First-principles data

| formula | space group | case | method | work function [eV] |
|---|---|---|---|---|
| (110)-oriented distrontium silicide surface | Pnma, #62 | 8.6 Å film | DFT-PBEsol | 2.49 |